Calculated properties

bare Cu(111) surface, reaction Ta(NtBu)(NMe2)3 → Ta(NtBu)(NMe2)2* + NMe2* (Ta(NtBu)(NMe2)3 = (tert-butylimido)tris(dimethylamido)tantalum) at a full inhibitor layer of aniline (bound by aniline → C6H6N* + ½ H2; 5.4 per nm²), less one molecule per cell,, 1.48 nm² cell; rev-vdW-DF2//r²SCAN+rVV10 (remark: not checked against measurements; a surface atom is drawn up, over an unknown barrier; from a constrained structure, not a true saddle; the inhibitors move aside, over an unknown barrier); TS energy relative to separated reactants 2.39 eV; activation barrier relative to the adsorbed state 2.99 eV; ΔE‡ shift of the TS level by the inhibitor (inhibited − uninhibited, best site on each) 3.15 eV
OH-terminated amorphous Al2O3 (7.2 OH nm⁻²), reaction SiCl4 → SiCl3* + Cl* (with one of the surface's OH pulled off it and onto the Si in the product's settled form, so that the unit has no bond to the surface), 1.11 nm² cell; rev-vdW-DF2//r²SCAN+rVV10 (remark: not checked against measurements; a product has no bond to the surface, and might desorb; one patch of a glass that a learned potential made; other bonds change too; the slab has a lower form); energy of the adsorbed products relative to the separated reactants, with surface annealing -0.89 eV
clean TiN (100) facet, bis(acetylacetonato)dioxomolybdenum adsorbed, 1.78 nm² cell; r²SCAN+rVV10 (remark: crowded by its periodic images; the adsorbed molecule has a nearly broken bond); dipole moment change per cell upon adsorption (positive end outward = positive) -0.05 e Å; adsorbate-induced work function shift 0.03 eV; zero-point energy (ZPE) contribution to the adsorption energy 0.00 eV; ΔS_ads^harm at 250 °C, 1 bar -266 J/(mol K)
bare W(110) surface, MoCl5 adsorbed on a full inhibitor layer of pinacolborane (bound by HBpin → BC6H12O2* + ½ H2; 2.7 per nm²), 1.48 nm² cell; transition-state theory on optB88-vdW//r²SCAN+rVV10 (remark: not checked against measurements; each molecule is taken to wait as the bound ion; it binds more strongly between the inhibitors; the adsorbed precursor is ionized, so this holds only at about one per cell; with estimated vibrations); Arrhenius activation energy Ea,des for desorption of the intact molecule, T = 400 °C 1.92 eV; log10[k_des,mol (s⁻¹)] at 250 °C -1.7; log10[k_des,mol (s⁻¹)] at 400 °C 2.5; log10[k_des,mol (s⁻¹)] at 550 °C 5.1
hydrogen-passivated Si0.5Ge0.5(100)-(2×1) surface with a single H on every dimer atom, reaction Si-H* + Ru(dmbd)(CO)3 → Si-Ru(CO)3(dmbd·H)* (Ru(dmbd)(CO)3 = tricarbonyl(2,3-dimethylbutadiene)ruthenium), 1.22 nm² cell, gas at 10 Pa; transition-state theory on HSE06-D3(BJ)//r²SCAN+rVV10 (remark: r2SCAN+rVV10 missed its lab check on sticking probabilities; one random arrangement of the alloy; the product can fall back, so it assumes a further step that takes 1 s; the saddle may be that of another motion; with estimated vibrations); log10 of the net rate per site in s⁻¹ at 150 °C, ignoring competing reactions -10.5; log10 of the net rate per site in s⁻¹ at 250 °C, ignoring competing reactions -9.5; log10 of the net rate per site in s⁻¹ at 350 °C, ignoring competing reactions -10.1; log10 of the net rate per site in s⁻¹ at 450 °C, ignoring competing reactions -10.6
OH-covered wurtzite CoO(0001) (5.7 bridging OH/nm²) as a model for the native oxide on Co, reaction [C2H5O]* + Hf(NMe2)4 → NMe2* + [C2H5O]Hf(NMe2)3 (Hf(NMe2)4 = tetrakis(dimethylamido)hafnium) at a full inhibitor layer of ethanol (bound by EtOH + OH* → C2H5O* + H2O; 5.7 per nm²), 1.40 nm² cell, gas at 10 Pa; transition-state theory on rev-vdW-DF2//r²SCAN+rVV10 (remark: not checked against measurements; an unconfirmed saddle; this method nearly closes the oxide's gap; with estimated vibrations); Arrhenius activation energy Ea with the adsorbed state as initial state, T = 250 °C 2.23 eV; decadic logarithm of the rate coefficient in s⁻¹ for reaction out of the adsorbed state at 250 °C -11.6; log10 of the reaction probability per impingement at T = 250 °C -26.1
Ge(100)-(2×1), with one H on each dimer atom versus methylated amorphous SiO2 (a model of SiOCH), with 2.8 Si-CH3 and 1.4 OH per nm², initial uptake of bis(ethylcyclopentadienyl)ruthenium with no inhibitor, precursor at 10 Pa; transition-state theory on r²SCAN+rVV10 (no better than guessing on published processes) (remark: this method missed its lab check on sticking probabilities; first steps on ideal surfaces, not a film's selectivity; one patch of a glass that a learned potential made; the limits are for a further step that takes 1 s or no time; the slab may have a lower form; this approach missed its lab check on selectivity; uptake on SiOCH may be too high); lower bound of the common logarithm of the H-terminated Ge to SiOCH uptake-rate ratio at T = 150 °C -2.2; log10 uptake rate ratio (H-terminated Ge/SiOCH, 150 °C, upper bound) 1.7
bare Pnma-NiSi(010) (b < a, c), reaction MoO2Cl2 → MoO2Cl* + Cl*, 1.13 nm² cell; optB88-vdW//r²SCAN+rVV10 (remark: r2SCAN+rVV10 missed its lab check on barriers; a higher saddle may lie on the way; its electronic state is in doubt; the path was followed in a higher electronic state; the saddle may be that of another motion; the slab has a lower form); TS energy relative to separated reactants -1.83 eV
bare Mo(110), reaction C8H17S* → C8H16 + SH* at a full inhibitor layer of 1-octanethiol (bound by OctSH → C8H17S* + ½ H2; 5.9 per nm²), 1.54 nm² cell; r²SCAN+rVV10 (remark: this method missed its lab check on layers' densities and losses); reaction energy excluding product desorption 1.56 eV; reaction energy with products at infinite separation 2.36 eV; byproduct desorption energy, E_des 0.80 eV
amorphous SiO2 slab terminated by 4.1 F per nm², methoxo(methyl)bis(methylcyclopentadienyl)hafnium adsorbed, 1.45 nm² cell; rev-vdW-DF2//r²SCAN+rVV10 (remark: not checked against measurements; one patch of a glass that a learned potential made; the adsorbed molecule has a nearly broken bond; the slab has a lower form); ΔE_ads for the molecularly adsorbed state (negative = stable) -0.71 eV
a-WO3 surface (4.1 OH nm⁻²) representing the native oxide of tungsten, reaction C5H13O2Si* + H2O → C5H14O3Si + H* at a full inhibitor layer of trimethoxy(propyl)silane (bound by Si(nPr)(OMe)3 + H* → SiC5H13O2* + CH4O; 2.0 per nm²), 1.46 nm² cell, gas at 10 Pa; transition-state theory on rev-vdW-DF2//r²SCAN+rVV10 (remark: r2SCAN+rVV10 missed its lab check on layers' densities and losses; one patch of a glass that a learned potential made); log10 of the net rate per site in s⁻¹ at 150 °C, ignoring competing reactions -8.2; log10 of the net rate per site in s⁻¹ at 250 °C, ignoring competing reactions -6.6; log10 of the net rate per site in s⁻¹ at 350 °C, ignoring competing reactions -5.5; log10 of the net rate per site in s⁻¹ at 450 °C, ignoring competing reactions -4.7
amorphous HfO2 with 6.7 OH per nm², reaction O-H* + GeCl4 → O-GeCl3* + HCl, 1.19 nm² cell, gas at 10 Pa; transition-state theory on HSE06-D3(BJ)//r²SCAN+rVV10 (remark: r2SCAN+rVV10 missed its lab check on sticking probabilities; a higher saddle may lie on the way; one patch of a glass that a learned potential made; the saddle may be that of another motion); Arrhenius activation energy Ea with the adsorbed state as initial state, T = 250 °C 0.45 eV; decadic logarithm of the rate coefficient in s⁻¹ for reaction out of the adsorbed state at 250 °C 10.3; log10 of the reaction probability per impingement at T = 250 °C 0.0
a-Si3N4 with an areal density of 4.3 per nm² for NH2 and 4.3 per nm² for NH, reaction N-H* + Y(MeCp)3 → N-Y(MeCp)2* + MeCpH (Y(MeCp)3 = tris(methylcyclopentadienyl)yttrium), 1.16 nm² cell, gas at 10 Pa; transition-state theory on r²SCAN+rVV10 (remark: not checked against measurements; its edge-sharing tetrahedra may be unusually reactive; one patch of a glass that a learned potential made; the reference surface relaxed to a lower form; the slab has a lower form); −kB d ln k_des/d(1/T) of the gaseous product at 250 °C 0.76 eV; log10 of the pre-exponential of the product desorption step in s⁻¹ at 250 °C 17.2; lg(k_des/s⁻¹) for gaseous product desorption, T = 250 °C 9.9
bare Rh(111) surface, reaction Hf(NMe2)4 → C8H23HfN4* + H* (by C-H scission; Hf(NMe2)4 = tetrakis(dimethylamido)hafnium), 0.99 nm² cell; r²SCAN+rVV10 (remark: crowded by its periodic images; r2SCAN+rVV10's magnetism here may be an artefact); C–H separation at the saddle point for the bond that breaks 1.49 Å; TS imaginary frequency (lower bound) 903 cm⁻¹; zero-point energy correction to the transition-state energy relative to the separated reactants -0.09 eV
Mo native oxide, modeled as a-MoO3 with 4.1 OH/nm², reaction Ru(tmm)(CO)3 → Ru(tmm)(CO)2* + CO (Ru(tmm)(CO)3 = tricarbonyl(trimethylenemethane)ruthenium) at a full inhibitor layer of aniline (bound by aniline + OH* → C6H6N* + H2O; 2.7 per nm²), 1.46 nm² cell; HSE06-D3(BJ)//r²SCAN+rVV10 (remark: not checked against measurements; a structure isn't fully relaxed; one patch of a glass that a learned potential made); reaction energy from the separated reactants to the separated products 0.76 eV
(0001)-oriented AlN (uppermost Al sites ¾ NH2, ¼ NH3) with N-bound MoOCl3 left by HCl elimination between MoOCl4 and a surface N-H group, reaction MoOCl3* + H2 → MoHCl3(OH)*, 1.00 nm² cell, gas at 10 Pa; transition-state theory on HSE06-D3(BJ)//r²SCAN+rVV10 (remark: not checked against measurements; the polar slab has an unscreened field; the precursor's own reaction is doubtful; with estimated vibrations); decadic logarithm of the rate coefficient in s⁻¹ for reaction out of the adsorbed state at 250 °C -9.0
hydroxylated monoclinic ZrO2(-111), with 4.5 bridging OH per nm², carrying the product of Ru(chd)(CO)3 → Ru(chd)(CO)2* + CO, reaction Ru(chd)(CO)2* + H2 → RuH(CO)2(chd·H)*, 1.33 nm² cell; ωB97M-V//r²SCAN+rVV10 (remark: not checked against measurements; other bonds change too; the adsorbed and transition states count from slightly different forms of the surface; the reference surface relaxed to a lower form; the saddle may be that of another motion); activation barrier relative to the adsorbed state 0.82 eV
H-passivated Ge(100)-2×1 with each dimer atom bonded to one H, reaction Ge-H* + MoOCl4 → Ge-(MoOCl4·H)*, 1.28 nm² cell; r²SCAN+rVV10 (remark: this method missed its lab check on barriers; a higher saddle may lie on the way; an electron probably moves on adsorption); activation barrier relative to the adsorbed state 1.04 eV
bare Ru(0001), bis(ethylcyclopentadienyl)ruthenium adsorbed on a full inhibitor layer of CF3C2H4SH (bound by CF3C2H4SH → C3H4SF3* + ½ H2; 5.7 per nm²), less one molecule per cell,, 1.57 nm² cell, gas at 10 Pa; transition-state theory on optB88-vdW//r²SCAN+rVV10 (remark: not checked against measurements; the reference layer relaxed to a lower form; with estimated vibrations); log10(equilibrium coverage) of the molecularly adsorbed species at 250 °C, as a fraction of sites and with reactions neglected -6.0
bare C54-TiSi2(001), dimethylbis(methylcyclopentadienyl)hafnium adsorbed, 1.57 nm² cell; r²SCAN+rVV10 (remark: includes a rearrangement of the surface; the slab has a lower form); shortest C–Ti distance between the molecule and the surface (C in the molecule, Ti in the surface) 2.49 Å; adsorbate net charge from Bader analysis -0.06 e
hydrogen-terminated silicon (110) surface with one H atom on each topmost Si, MoCl5 adsorbed, 1.25 nm² cell; transition-state theory on optB88-vdW//r²SCAN+rVV10 (remark: not checked against measurements); Arrhenius activation energy Ea,des for desorption of the intact molecule, T = 250 °C 0.53 eV; log10[k_des,mol (s⁻¹)] at 150 °C 10.3; log10[k_des,mol (s⁻¹)] at 250 °C 11.5; log10[k_des,mol (s⁻¹)] at 350 °C 12.3; log10[k_des,mol (s⁻¹)] at 450 °C 12.9
H-terminated 4H-SiC(0001) (one H per surface Si atom), reaction Si-H* + Ru(dmbd)(CO)3 → Si-Ru(CO)3(dmbd·H)* (Ru(dmbd)(CO)3 = tricarbonyl(2,3-dimethylbutadiene)ruthenium), 0.98 nm² cell; optB88-vdW//r²SCAN+rVV10 (remark: r2SCAN+rVV10 missed its lab check on barriers; on the hexagonally stacked one of this polytype's two terraces); activation barrier relative to the adsorbed state 2.28 eV; TS energy relative to separated reactants 1.67 eV
model Ru native oxide: disordered RuO2 overlayer on Ru(0001), 3.8 OH per nm², reaction Ru(chd)(CO)3 → RuC9H8O3* (in which its C bonds to the surface's O; Ru(chd)(CO)3 = tricarbonyl(1,3-cyclohexadiene)ruthenium), 1.57 nm² cell, gas at 10 Pa; transition-state theory on optB88-vdW//r²SCAN+rVV10 (remark: r2SCAN+rVV10 missed its lab check on sticking probabilities; a lower, reacted state exists; its electronic state is in doubt; one patch of a glass that a learned potential made); Arrhenius activation energy Ea with the adsorbed state as initial state, T = 250 °C 0.28 eV; decadic logarithm of the rate coefficient in s⁻¹ for reaction out of the adsorbed state at 250 °C 9.0; log10 of the reverse rate constant in s⁻¹ at 250 °C 7.3; log10 of forward reaction events per site per second at 250 °C, disregarding the reverse reaction 4.0
clean TiC (100) facet, reaction [C4H9S]* + Ru(tmm)(CO)3 → [C4H9S]Ru(tmm)(CO)2* + CO (Ru(tmm)(CO)3 = tricarbonyl(trimethylenemethane)ruthenium) at a full inhibitor layer of butanethiol (bound by BuSH → C4H9S* + H*; 2.5 per nm²), less one molecule per cell,, 1.21 nm² cell; r²SCAN+rVV10 (remark: not checked against measurements); TS energy relative to separated reactants 0.17 eV; activation barrier relative to the adsorbed state 1.79 eV; energy of the adsorbed products relative to the separated reactants -0.18 eV; reaction energy from the separated reactants to the separated products 0.67 eV